Within r2SCAN meta-GGA, Cd4Hg2S4TeSe (P1) (+4.5% biaxial strain in the (001) plane, other dimensions held) is found to have a lowest Γ-point phonon frequency excluding acoustic modes (imaginary reported as negative) of 19.40 cm^-1.

Within DFT-LDA, tetragonal Ga2NbMg (No. 123) (on the lattice of MgZrGa2) is found to have a theoretical band gap Eg of 0.0 eV.

Within HISS, orthorhombic Be2PN3 (No. 36) (at 10 GPa) is found to have a theoretical Eg^dir of 7.194 eV.

cubic Mn3V (No. 221) was studied in HSE06 hybrid DFT, where its V/N equals 11 A^3/atom.